Simulation summary

[BEEF-vdW] Ni3Cu2Al (P-3m1): density of states within about 0.4 eV of the Fermi energy = 0.885 states/eV per atom
[r2SCAN meta-GGA] Fr4TeO5 (I4), vanadium-on-tellurium substitution, 1 in 4 (remark: doubtful: the cell's symmetry or starting geometry may have kept it from a lower structure): maximum site-projected spin moment = 0.264 Bohr magnetons